Simulation summary

Y₈Ru in P-62m, hexagonal, neutral Y vacancy (V_Y) (14-fold site), 27-atom simulation cell, Y-rich chemical potentials by PET-OMat-S (machine-learned potential) => defect formation energy 2.35 eV
BaAg₂Al₂ in P4/nmm, tetragonal, neutral Ag vacancy (V_Ag) (4-fold site), supercell size: 30 atoms, reference: pure elements by PBEsol => defect formation energy 0.57 eV
SrBi₂HfO₆ in R3, rhombohedral, neutral O self-interstitial (Oᵢ), supercell size: 30 atoms, reference: pure elements by MACE-MPA-0 (machine-learned potential) => defect formation energy 0.44 eV
La2Rh4AgSb3 in P-4m2, neutral La vacancy, 30-atom cell, from the pure elements by PBEsol => defect formation energy 4.43 eV
W2Ir3Zn in P4/mmm, neutral Ir vacancy (next to 4 Ir, 4 W and 4 Zn), 24-atom cell, from the pure elements by PET-OMat-S (machine-learned potential) => defect formation energy 2.14 eV
rock-salt SnSe, neutral Sn-on-Se antisite defect (Sn_Se), 32-atom simulation cell, Sn-rich chemical potentials by MACE-MPA-0 (machine-learned potential) => defect formation energy 0.59 eV
Ga₅Al₃As₆Sb₂ in Pm, monoclinic, neutral Ga vacancy (V_Ga) (site 2 of 5), supercell size: 32 atoms, reference: pure elements by rVV10 (remark: doubtful: it includes the strain energy of another functional's geometry) => defect formation energy 1.94 eV
Y₃Pt₁₂Sn in P4/mmm, tetragonal, neutral Sn self-interstitial (Snᵢ), supercell size: 32 atoms, reference: pure elements by HSE06 (remark: doubtful: it includes the strain energy of another functional's geometry) => defect formation energy 2.12 eV
YbBi₂O₄I in P4/mmm, tetragonal, neutral I-on-Bi antisite defect (I_Bi), supercell size: 32 atoms, reference: pure elements by HSE06 (remark: doubtful: it includes the strain energy of another functional's geometry) => defect formation energy 2.15 eV
Mg₃Zn₈Ga in Cm, monoclinic, neutral B in an interstitial position (Bᵢ), supercell size: 36 atoms, reference: pure elements by HSE06 (remark: doubtful: it includes the strain energy of another functional's geometry) => defect formation energy 1.94 eV
Ga₂AlSb₃ in Pmm2, orthorhombic, neutral Ga-on-Sb antisite defect (Ga_Sb) (site 1 of 4), supercell size: 24 atoms, reference: pure elements by PBEsol => defect formation energy 1.38 eV
Ba₂MgAu₄Ge₃ in P-4m2, tetragonal, neutral Au-on-Ge antisite defect (Au_Ge) (4-fold site), supercell size: 30 atoms, reference: pure elements by HSE06 (remark: doubtful: it includes the strain energy of another functional's geometry) => defect formation energy 0.29 eV
RuGa2Al6 in P31m, neutral Al-on-Ga antisite, 27-atom cell, from the pure elements by r2SCAN => defect formation energy 0.20 eV
HfSnS₂Te₂ in Cm, monoclinic, neutral Sn vacancy (V_Sn) (next to 2 S and 4 Te), supercell size: 36 atoms, reference: pure elements by PBEsol => defect formation energy 1.74 eV
YAuIn in P31m, trigonal, neutral Y vacancy (V_Y), supercell size: 27 atoms, reference: pure elements by HSE06 (remark: doubtful: it includes the strain energy of another functional's geometry) => defect formation energy 3.30 eV
In₂SeS in Imm2, orthorhombic, neutral In vacancy (V_In) (site 1 of 4), supercell size: 32 atoms, reference: pure elements by r2SCAN+D3(BJ) => defect formation energy 2.99 eV
SrAu₁₀Zn₂ in P-1, triclinic, neutral Zn self-interstitial (Znᵢ), supercell size: 26 atoms, reference: pure elements by HSE06 (remark: doubtful: it includes the strain energy of another functional's geometry) => defect formation energy 0.89 eV
Sn₄AsSeS₂ in P2/m, monoclinic, neutral S-on-As antisite defect (S_As), supercell size: 32 atoms, reference: pure elements by r2SCAN+rVV10 => defect formation energy -1.04 eV
Zr₃NbCo₈ in Cm, monoclinic, neutral Zr vacancy (V_Zr) (next to 12 Co and 4 Zr), supercell size: 36 atoms, reference: pure elements by r2SCAN => defect formation energy 1.49 eV
In₃BiTe₄ in I4/mmm, tetragonal, neutral In-on-Te antisite defect (In_Te) (next to 2 Bi and 4 In), supercell size: 32 atoms, reference: pure elements by HSE06 (remark: doubtful: it includes the strain energy of another functional's geometry) => defect formation energy 0.57 eV
MgTaRuCo in F-43m, cubic, neutral Ta vacancy (V_Ta), supercell size: 32 atoms, reference: pure elements by PET-OMat-S (machine-learned potential) => defect formation energy 4.24 eV
Ca₂Zn₂Bi₃ in P-1, triclinic, neutral Bi vacancy (V_Bi) (next to 3 Ca and 4 Zn), supercell size: 28 atoms, reference: pure elements by PET-OMAD-S (machine-learned potential) => defect formation energy 1.33 eV
CdZn₃S₃Te in R3m, rhombohedral, neutral Te-on-Zn antisite defect (Te_Zn), supercell size: 32 atoms, reference: pure elements by r2SCAN+SOC (remark: doubtful: it includes the strain energy of another functional's geometry) => defect formation energy 3.43 eV
KYGeS₄ in P2₁, monoclinic, neutral S vacancy (V_S) (site 1 of 4), supercell size: 28 atoms, reference: pure elements by optB88-vdW (remark: doubtful: it includes the strain energy of another functional's geometry) => defect formation energy 1.88 eV
Cs2AsTe3 in P21/c, neutral Cs interstitial, 24-atom cell, from the pure elements by HSE06 (remark: doubtful: it includes the strain energy of another functional's geometry) => defect formation energy -0.08 eV
Ge₆C in R3m, rhombohedral, neutral Ge vacancy (V_Ge) (site 8 of 12), 42-atom simulation cell, C-rich chemical potentials by HSE06 (remark: doubtful: it includes the strain energy of another functional's geometry) => defect formation energy 2.73 eV
Ti₆NbBi in Amm2, orthorhombic, neutral He in an interstitial position (Heᵢ), supercell size: 32 atoms, reference: pure elements by r2SCAN+SOC (remark: doubtful: it includes the strain energy of another functional's geometry) => defect formation energy 2.36 eV
CaMg₂LaAg₄ in R-3m, rhombohedral, neutral La vacancy (V_La), supercell size: 32 atoms, reference: pure elements by r2SCAN => defect formation energy 1.47 eV
V₃P in I-4, tetragonal, neutral H in an interstitial position (Hᵢ), supercell size: 32 atoms, reference: pure elements by r2SCAN-L (remark: doubtful: it includes the strain energy of another functional's geometry) => defect formation energy -0.15 eV
RhPd₁₄Ag in Amm2, orthorhombic, neutral Ag-on-Pd antisite defect (Ag_Pd) (site 3 of 7), supercell size: 48 atoms, reference: pure elements by PET-OMat-S (machine-learned potential) => defect formation energy -0.04 eV
Ag₂Al in Cm, monoclinic, neutral Al-on-Ag antisite defect (Al_Ag) (site 4 of 4), 36-atom simulation cell, Al-rich chemical potentials by HSE06 (remark: doubtful: it includes the strain energy of another functional's geometry) => defect formation energy -0.02 eV
TaNb₇AsP₇ in P2, monoclinic, neutral As-on-P antisite defect (As_P) (site 3 of 5), supercell size: 32 atoms, reference: pure elements by PBEsol => defect formation energy 0.80 eV